{"compound": "HfFe4B2", "space_group": "P42/mnm", "method": "r2SCAN+SOC", "orbital moment μL of Hf for spins parallel to the c axis [μ_B]": -0.021, "orbital moment μL of B for spins parallel to the c axis [μ_B]": -0.004, "orbital magnetic moment of hafnium with spins along the a axis [μ_B]": -0.024, "orbital magnetic moment of boron with spins along the a axis [μ_B]": -0.004}
{"compound": "hexagonal As2MnZr6", "space_group": "P-62m", "method": "r2SCAN+SOC", "orbital moment μL of Mn for spins parallel to the c axis [μ_B]": -0.003, "Mn orbital moment for magnetization along [120] [μ_B]": -0.007}
{"compound": "VCrMn", "space_group": "I4mm", "method": "r2SCAN+SOC", "orbital moment μL of Cr for spins parallel to the c axis [μ_B]": -0.011, "orbital moment μL of Mn for spins parallel to the c axis [μ_B]": 0.010, "orbital magnetic moment of chromium with spins along the a axis [μ_B]": -0.012, "orbital magnetic moment of manganese with spins along the a axis [μ_B]": 0.008}
{"compound": "MgMnRhCu", "space_group": "I-4m2", "method": "r2SCAN+SOC", "orbital moment μL of Mn for spins parallel to the c axis [μ_B]": 0.017, "orbital magnetic moment of manganese with spins along the a axis [μ_B]": 0.017}
{"compound": "FePt2", "space_group": "Cmcm", "method": "r2SCAN+SOC", "orbital moment μL of Fe for spins parallel to the c axis [μ_B]": 0.081, "Fe orbital moment for magnetization along the b axis [μ_B]": 0.088}
{"compound": "Cs4Mn2PdF12", "space_group": "I41/amd", "method": "r2SCAN+SOC", "orbital moment μL of Mn for spins parallel to the c axis [μ_B]": -0.004}
{"compound": "Fe2Pd3Pt", "space_group": "Cmmm", "method": "r2SCAN+SOC", "orbital moment μL of Fe for spins parallel to the c axis [μ_B]": 0.069, "orbital moment μL of Pt for spins parallel to the c axis [μ_B]": 0.099, "Fe orbital moment for magnetization along the b axis [μ_B]": 0.050, "Pt orbital moment for magnetization along the b axis [μ_B]": 0.101}
{"compound": "hexagonal CoNi4Ta", "space_group": "P6/mmm", "method": "r2SCAN+SOC", "orbital moment μL of Co for spins parallel to the c axis [μ_B]": 0.028, "orbital magnetic moment of tantalum with spins along the a axis [μ_B]": -0.007}